Calculated properties

Formula  Symmetry  System  Theory  Remark  Result
amorphous Al2O3 on amorphous InGa3Zn2O8  -  interstitial O (charge 0; 0.9 Å into the amorphous InGa3Zn2O8 from the interface; nearest its centre are O at 0.0 Å, O at 1.5 Å and Al at 1.9 Å) in a stack  PBEsol on HSE06 geometries  atoms' shifts narrowly missed their lab check; one small model of the interface  initial-state O 1s binding energy shift due to the defect, for a single atom 1.5 Å from the defect centre 2.11 eV; initial-state Al 2p binding energy shift due to the defect, for a single atom 1.9 Å from the defect centre 0.20 eV; initial-state Ga 2p binding energy shift due to the defect, for a single atom 2.1 Å from the defect centre 0.02 eV; initial-state O 1s binding energy shift due to the defect, for a single atom 2.6 Å from the defect centre -0.06 eV; initial-state Ga 2p binding energy shift due to the defect, for a single atom 2.6 Å from the defect centre 0.03 eV; initial-state O 1s binding energy shift due to the defect, for a single atom 2.7 Å from the defect centre -0.10 eV
Li+Ga co-substituted ZnO in the zinc blende structure (cation site fractions: Li 25%, Ga 25%)  -  stress-free, Zn₂₄Li₁₂Ga₁₂O₄₈ SQS supercell, one configuration  r2SCAN+rVV10  not checked against measurements  a lattice parameter 4.477 Å
interstitial H near the interface of Si2N2O on Si(001)  -  1.3 Å into the Si from interface 2, bonded to 2 Si at charge +1, bonded to 1 Si at charge -1  HISS  one site in one model; shallow levels aren't counted  stable defect charge at EF − EV = 0, with EV that of Si 1 e; equilibrium defect charge for the Fermi level at EC of Si -1 e
N₃Nb₄  I4/mmm  titanium impurity atoms dissolved, rich limits from the elemental reference phases or the onset of spontaneous vacancy formation, neglecting secondary compound phases  r²SCAN  this method missed its lab check  equilibrium activation energy for diffusion by the Nb vacancy mechanism, relative to its most stable site (Nb-rich limit) 5.17 eV; activation energy for Nb-vacancy-mediated diffusion at equilibrium under N-rich conditions, referenced to the most stable site 3.54 eV
α-Al₂O₃  R3̄c  Sc-for-Al substitution, charge +1, spin 1/2, about C1 symmetry, nucleus: Al with 6 O at 1.82 to 1.99 Å, 1.86 Å from the atom with the most spin  PBEsol on HSE06 geometries  -  ²⁷Al CQ -3.16 MHz; spin density integrated over the atom's Voronoi cell -0.004 electrons
OZn  -  F-for-O substitution next to a Zn-site vacancy, N↑ − N↓ equivalent to 1 μB at q = 0 and 0 μB at q = -1  r²SCAN  -  configuration-coordinate difference ΔQ between the q = 0 and q = -1 equilibrium geometries 0.80 amu^½ Å; maximum atomic displacement between charge states 0 and -1 0.06 Å
homogeneous gas reaction Ta(CH₃)₃Cl₂ + O → Ta(CH₂)(CH₃)₂Cl₂ + OH (abstraction by O)  -  -  ωB97M-V//ωB97X-D3(BJ)  this method missed its lab check on transition metals' reaction enthalpies  enthalpy of reaction at 298 K -22.9 kJ/mol; reaction Gibbs energy ΔrG at 100 °C and 1 bar -37.7 kJ/mol; reaction Gibbs energy ΔrG at 200 °C and 1 bar -41.9 kJ/mol; reaction Gibbs energy ΔrG at 300 °C and 1 bar -46.2 kJ/mol; reaction Gibbs energy ΔrG at 400 °C and 1 bar -50.6 kJ/mol
gaseous SiF3(OH)  -  name: trifluoro(hydroxy)silane  G0W0@ωB97X-D3(BJ)//ωB97X-D3(BJ)  not checked against measurements  binding energy of occupied level 8, counted from the highest, with levels of like energy grouped 21.1 eV; binding energy of occupied level 9, counted from the highest, with levels of like energy grouped 33.1 eV; binding energy of occupied level 10, counted from the highest, with levels of like energy grouped 38.1 eV; binding energy of occupied level 11, counted from the highest, with levels of like energy grouped 38.9 eV
chromium interstitial in amorphous InGaZnO₄  -  EF − E_VBM = Eg/2  PBEsol on r2SCAN geometries  not checked against measurements; a learned potential made the glass; an electronic state is unsure  equilibrium charge state 4 e
hydrolysis of the Si-N bond of SiF₂-NH in ring SiF₂NH(SiH₂NH), a cluster model of silicon nitride, in water  -  associative pathway in pure water, 3 extra explicit H2O  ωB97M-V/SMD//B3LYP-D4  this method missed its lab check; ωB97M-V's Si-N barriers are far below those from measured etch rates  gas-phase electronic contribution to ΔG‡ at 25 °C 18.7 kJ/mol; continuum solvation component of the Gibbs free energy barrier at 25 °C -34.7 kJ/mol; ZPE contribution to ΔG‡ at 25 °C -1.4 kJ/mol; thermal enthalpy correction to ΔG‡ (excluding ZPE) at 25 °C -2.8 kJ/mol; entropic contribution (−TΔS‡) to the Gibbs free energy of activation at 25 °C 47.8 kJ/mol
α-cristobalite SiO₂(101) with an F coverage of 4.9 nm⁻²  -  ligand transfer F* + Si(CH3)3(OCH3) → OCH3* + SiF(CH3)3, which hands OCH3 to a top Si atom (originally bonded to 3 O and 1 F), cell area 1.63 nm²  r2SCAN+rVV10  not checked against measurements  adsorption energy of the reactant in the initial state, negative when bound -0.46 eV; reaction energy at infinite separation of both reactants and products -0.27 eV; reaction energy from the separated reactants to the adsorbed products, before desorption -0.61 eV; desorption energy (E_des) of the gas-phase product 0.34 eV
Si vacancy with added 4 H near the interface of HfO2/SiO2 on Si(001)  -  3.0 Å deep in Si, interface 1, top SiO₂/Si(001) interface  r²SCAN  one site in one model; not checked against measurements  energy gained on binding 4 isolated hydrogen atoms, Fermi level at the CBM of Si 12.08 eV
free-standing (001) slab of polar orthorhombic (Pca21) Hf₀.₅Zr₀.₅O₂ with 6 cation layers  -  polar axis ∥ c, Hf–Zr alternating planes, 1×2 cell, 2(OH⁻ on +P face + H⁺ on −P face), 2 Sc on Hf and 1 V_O per 53 Å² cell, dopants at the +P surface, in its outermost cation layer  one-shot HSE06 on r2SCAN+rVV10 orbitals and geometries  the same calculation in r2SCAN+rVV10 missed its lab check; includes a lasting rearrangement of the host; includes a rearrangement of a face with the dopants in the middle  segregation energy relative to the film centre, negative if favourable -0.070 eV per Sc
thermal ALD of Ir on Ir(211) from Ir(cod)Cp, then H2O  -  doses: 10 Pa for 2 s then 100 Pa for 10 s, with 5 s purges, cod: 1,5-cyclooctadiene  a mean-field microkinetic model on rev-vdW-DF2 (worse than guessing on published processes)  this model missed its lab check; every site acts as a step edge in the model; the precursor already loosens a ligand as it lands; the model has no sink for the precursor's carbon, so any that stays limits growth; self-limited growth  net GPC (Ir, 300 °C) 1.5 atoms/nm²
HfZrO4  Pc  C on O's site next to Y on Zr's site, polar orthorhombic phase, Hf and Zr in alternate (001) planes, charge 0, spin 1/2, on the O site with 2 Hf and 1 Zr at a mean 2.11 Å, about C1 symmetry, nucleus: C with 1 O at 1.42 Å, 2 Hf at 2.17 to 2.21 Å, 1 Y at 2.52 Å and 1 Zr at 2.73 Å, part of the defect and with the most spin  r2SCAN on HSE06 geometries  this charge is never the stable one  spin density integrated over the atom's Voronoi cell 0.638 electrons
amorphous In-Ga-Zn oxide (In:Ga:Zn = 1:2:1)  -  O atom (bonded to 1 In, 1 Ga and 2 Zn at 1.92 to 2.15 Å), defect-free, quenched sample 6  HSE06 on r2SCAN geometries  such values missed their lab check; a learned potential made the glass; the sign means little, as η is near 1  ¹⁷O C_Q 2.99 MHz